First-principles data

- wurtzite Al0.75Sc0.25N alloyed with Ga at 8.33% of the cation sites, ε = 0% (biaxial), (0001) film, Al32Sc12Ga4N48 SQS supercell, collective wurtzite-to-wurtzite inversion via the layered-hexagonal geometry: HSE06 on r2SCAN+rVV10 geometries theoretical energy band gap (at the transition state) 2.92 eV
- GaN in the flat-layer P6_3/mmc-type hexagonal structure (planarity imposed), 8.33% of cation sites occupied by La, lattice-matched in plane to wurtzite (0001), biaxially strained by -1%, one SQS supercell (Ga44La4N48): HSE06 on r2SCAN+rVV10 geometries (remark: this method missed its lab check) theoretical energy band gap (counting any defect levels) 2.50 eV
- polar o-Hf0.5Zr0.5O2 co-doped with cation-site Nb (12.5%) and anion-site N (6.25%), stress-free, single Hf14Zr14Nb4O60N4 special quasirandom structure, collective polarization reversal through the Pbcm intermediate with oxygen crossing the cation planes: HSE06 on r2SCAN+rVV10 geometries theoretical energy band gap (at the transition state) 3.97 eV
- Sn-substituted rutile TiO2 (1 Sn_Ti per 8-f.u. cell), epitaxial (110) film at +2% misfit strain, monoclinic Cm: HSE06 on r2SCAN+rVV10 geometries (remark: not checked against measurements) theoretical energy band gap 3.56 eV
- anatase TiO2:Zn (2 Zn replacing Ti, 2 O vacancies, 8-formula-unit cell), minimum-energy configuration among those examined, symmetry P21, at zero applied stress: HSE06 on r2SCAN+rVV10 geometries (remark: not checked against measurements; the anatase cell is probably only metastable; the anatase cell is partly reconstructed) theoretical energy band gap 4.55 eV
- wurtzite AlN alloyed with Lu at 33.3% of the cation sites, ε = -1% (biaxial), (0001) film, Al32Lu16N48 SQS supercell, collective wurtzite-to-wurtzite inversion via the layered-hexagonal geometry: HSE06 on r2SCAN+rVV10 geometries theoretical energy band gap (at the transition state) 2.66 eV
- rutile TiO2/HfO2 (100) superlattice, space group P2, fully relaxed cell, 1/3 cation-plane repeat: HSE06 on r2SCAN+rVV10 geometries (remark: not checked against measurements) theoretical energy band gap 4.59 eV
- tetragonal P42/nmc Hf0.5Zr0.5O2 with Sn substituting 18.8% of the cations, σ = 0, single SQS configuration, Hf13Zr13Sn6O64: HSE06 (remark: not checked against measurements; the tetragonal cell is distorted, and is tetragonal only on average) theoretical energy band gap (counting any defect levels) 5.53 eV
- polar o-ZrO2 with 6.25% of the cations replaced by Si, (001) layer biaxially strained by -3%, one Zr30Si2O64 quasirandom cell, no configurational averaging: HSE06 on r2SCAN+rVV10 geometries (remark: not checked against measurements) theoretical energy band gap (counting any defect levels) 5.35 eV
- polar orthorhombic (Pca21) ZrO2 with Nd on 6.25% of the cation sites and compensating vacancies on 1.56% of the O sites, σ = 0, single SQS configuration, Zr30Nd2O63: HSE06 on r2SCAN+rVV10 geometries (remark: not checked against measurements; 4f levels left out) theoretical energy band gap (counting any defect levels) 4.82 eV
- Ge-doped, O-deficient polar orthorhombic Pca2_1 ZrO2 with Ge on 3.12% of cation sites and uncompensated vacancies on 1.56% of O sites, stress-free, single Zr31GeO63 special quasirandom structure, collective polarization reversal through the Pbcm intermediate with oxygen crossing the cation planes: HSE06 on r2SCAN+rVV10 geometries theoretical energy band gap (at the transition state) 3.77 eV
- wurtzite AlN alloyed with Gd at 16.7% of the cation sites, (0001) film biaxially strained by +2%, one Al40Gd8N48 SQS, P reversal in 48 f.u., lowest path found, path unconstrained: HSE06 on r2SCAN+rVV10 geometries (remark: 4f levels left out) theoretical energy band gap (at the transition state) 3.97 eV
- monoclinic (P21/c) ZrO2 with Sc on 6.25% of the cation sites and compensating vacancies on 1.56% of the O sites, clamped to the polar phase's (001) plane at -3% biaxial strain, in its own lowest orientation, one quasi-random Zr30Sc2O63 cell: HSE06 on r2SCAN+rVV10 geometries (remark: not checked against measurements) theoretical energy band gap (counting any defect levels) 5.08 eV
- Hf-doped SrTiO3 perovskite (1 Hf replacing Ti per 4 f.u.), epitaxial (110) film, -2% in-plane biaxial strain, P1 symmetry: HSE06 on r2SCAN+rVV10 geometries (remark: not checked against measurements; for one orientation of the dopants) theoretical energy band gap 3.90 eV
- monolayer HfS2 on a polar monolayer of α-In2Se3-type Ga2S3, 1×1 on 1×1 cells, the polar layer strained to fit, the polar layer's dipole away from HfS2, which lies on its sixfold side: optB86b-vdW (remark: not checked against measurements) theoretical energy band gap 1.13 eV
- tetragonal (P42/nmc) HfO2 with Gd on 6.25% of the cation sites and compensating vacancies on 1.56% of the O sites, clamped to the polar phase's (111) plane at +2% biaxial strain, in its own lowest orientation, one quasi-random Hf30Gd2O63 cell: HSE06 on r2SCAN+rVV10 geometries (remark: not checked against measurements; the tetragonal cell is distorted, and is tetragonal only on average; 4f levels left out) theoretical energy band gap (counting any defect levels) 5.96 eV
- 4-layer stack of InSe in AbbA BccB CaaC AbbA stacking, stacking sequence read from the bottom up, capital letters denote anions: HSE06 on r2SCAN+rVV10 geometries (remark: not checked against measurements) theoretical energy band gap 1.50 eV
- wurtzite ZnO with Na on 4.17% of the cation sites and Sc on 4.17% of the cation sites, stress-free, one quasi-random Zn44Na2Sc2O48 cell: HSE06 (remark: this method missed its lab check) theoretical energy band gap (counting any defect levels) 2.63 eV
- polar o-ZrO2 with 6.25% of the cations replaced by Ce, epitaxially strained to the (111) plane of the polar phase at -3% biaxial strain, in its own lowest-energy orientation, single Zr30Ce2O64 SQS: r2SCAN (remark: not checked against measurements) theoretical energy band gap (counting any defect levels) 2.44 eV
- polar orthorhombic (Pca21) Hf0.5Zr0.5O2 with Ga on 6.25% of the cation sites and compensating vacancies on 1.56% of the O sites, epitaxially strained to the (111) plane of the polar phase at +3% biaxial strain, in its own lowest-energy orientation, single Hf15Zr15Ga2O63 SQS: HSE06 on r2SCAN+rVV10 geometries (remark: not checked against measurements; the best-oriented polar phase is strongly distorted) theoretical energy band gap (counting any defect levels) 5.17 eV
- single-layer In2Se3 (α-In2Se3 prototype), +1% in-plane biaxial strain, relaxed starting from a polar phase, metal coordination number 4 in the lower sublayer and 6 in the upper: PBEsol (remark: not checked against measurements) theoretical energy band gap 0.76 eV
- rutile-type TiO2 with 1 substitutional Mg on the Ti sublattice and 1 vacancy on the O sublattice per 8-formula-unit cell, (110) film strained to lattice-match RuO2, minimum-energy configuration among those sampled, P1 space group: HSE06 on r2SCAN+rVV10 geometries (remark: not checked against measurements; for one orientation of the dopants) theoretical energy band gap 3.72 eV
- non-polar orthorhombic (Pbcn) Hf0.5Zr0.5O2 with Y on 6.25% of the cation sites and Ta on 6.25% of the cation sites, stress-free, one quasi-random Hf14Zr14Y2Ta2O64 cell: r2SCAN+rVV10 (remark: not checked against measurements) theoretical energy band gap (counting any defect levels) 4.69 eV
- wurtzite AlN alloyed with Gd at 33.3% of the cation sites, zero stress, one Al32Gd16N48 SQS supercell, coherent switching path through the planar layered-hexagonal structure: HSE06 on r2SCAN+rVV10 geometries (remark: 4f levels left out) theoretical energy band gap (at the transition state) 2.30 eV
- t-phase (P42/nmc) HfO2 with La and Al dopants on 3.12% and 3.12% of the cation sites and compensating vacancies on 1.56% of the O sublattice, σ = 0, single SQS configuration, Hf30LaAlO63: HSE06 (remark: not checked against measurements; the tetragonal cell is distorted, and is tetragonal only on average) theoretical energy band gap (counting any defect levels) 5.96 eV
- wurtzite ZnO alloyed with Be at 41.7% of the cation sites, σ = 0, single SQS configuration, Zn28Be20O48: HSE06 (remark: this method missed its lab check) theoretical energy band gap (counting any defect levels) 3.99 eV
- beryllium-substituted bulk Al0.67Sc0.33N in the graphite-like hexagonal phase (sheets held planar, 18.8% of cations substituted, compensated by removing 6.25% of the nitrogen), σ = 0, single SQS configuration, Al23Sc16Be9N45: HSE06 on r2SCAN+rVV10 geometries (remark: this method missed its lab check) theoretical energy band gap (counting any defect levels) 2.63 eV
- Sc/Nb-codoped ZrO2 in the antipolar Pbca phase, 12.5 cation% Sc and 12.5 cation% Nb, σ = 0, single SQS configuration, Zr24Sc4Nb4O64: LDA (remark: not checked against measurements) theoretical energy band gap (counting any defect levels) 3.06 eV
- rutile TiO2, (110) film clamped to the lattice of RhO2, space group Cmm2: HSE06 on r2SCAN+rVV10 geometries (remark: not checked against measurements) theoretical energy band gap 3.54 eV
- tetragonal (P42/nmc) ZrO2 doped with La on 6.25% of the cation sites, with compensating vacancies on 1.56% and uncompensated vacancies on 1.56% of the O sites, σ = 0, single SQS configuration, Zr30La2O62: HSE06 (remark: not checked against measurements; the tetragonal cell is distorted, and is tetragonal only on average) theoretical energy band gap (counting any defect levels) 2.20 eV
- wurtzite Al0.67Sc0.33N co-doped with Zn (2.08% of cation sites) and Hf (2.08% of cation sites), σ = 0, single SQS configuration, Al30Sc16HfZnN48: HSE06 (remark: this method missed its lab check) theoretical energy band gap (counting any defect levels) 4.42 eV
- AlN in the flat-layer P6_3/mmc-type hexagonal structure (planarity imposed), 25% of cation sites occupied by Sc, lattice-matched in plane to wurtzite (0001), biaxially strained by -1%, one SQS supercell (Al36Sc12N48): HSE06 on r2SCAN+rVV10 geometries (remark: this method missed its lab check) theoretical energy band gap (counting any defect levels) 2.81 eV